Simulation summary

Q: What does HSE12 give for orthorhombic Ta₆CrMo₅ in #71?
A: The calculated band gap is 0.00 eV.

Task: estimate the LDA (VWN) result for NiCu4 in P42/m (at 12 GPa).
Answer: calculated band gap 0.00 eV
When Cu0.8Ni0.2 (alloy) at ambient pressure is measured, the band gap is 0 eV (metallic, no gap).

Q: What does HLE17 give for rhombohedral Ga₄AlInN₆ in #146?
A: The calculated band gap is 2.21 eV.

Q: What does HSE06 give for monoclinic Al₃AsSb₂ in #8?
A: The calculated band gap is 0.00 eV.

Q: What does WC give for rhombohedral Ir₄B in #166?
A: The calculated band gap is 0.00 eV.

Task: estimate the SG4 result for MgIn2SnO6 in P-6m2.
Answer: calculated band gap 0.00 eV

Q: What does r2SCANh give for tetragonal CuGa₂AsS₂ in #119?
A: The calculated band gap is 1.05 eV.

Task: estimate the WC result for orthorhombic Cu₂ZnSiS₄ in #31 (+0.75% strain applied along the [001] axis).
Answer: calculated band gap 1.56 eV
As measured, unstrained Cu2ZnSiS4 (orthorhombic, wurtzite-derived, Pmn21) has a band gap of 2.94 eV.

Task: estimate the PBEsol result for trigonal CdZn₅S₅Se in #156.
Answer: calculated band gap 1.26 eV

Q: What does PBEsol give for Ta2CrRu in P4/mmm?
A: The calculated band gap is 0.00 eV.

Task: estimate the GFN1-xTB (tight binding) result for cooperite (PtS) (-0.75% biaxial strain parallel to (001)) (remark: doubtful: it relaxed to a cell whose proportions differ from the given one's by over 8%).
Answer: calculated band gap 0.00 eV
Measurements on unstrained PtS (P42/mmc) find an optical gap of 0.8 eV (300 K, direct).

Task: estimate the r²SCAN result for Ti2CoCu in I4/mmm.
Answer: calculated band gap 0.00 eV

Q: What does AM05 give for trigonal BaHfN₂O₈ in #164?
A: The calculated band gap is 3.02 eV.

Q: What does HSE03 give for trigonal Hf₃TiS₅Se₃ in #156?
A: The calculated band gap is 0.29 eV.

Q: What does HISS give for orthorhombic NbVNi₄ in #59?
A: The calculated band gap is 0.00 eV.

Q: What does HSE06 give for hexagonal Hf₂CAs in #194 (same cell size and shape as Hf₂CSb)?
A: The calculated band gap is 0.00 eV.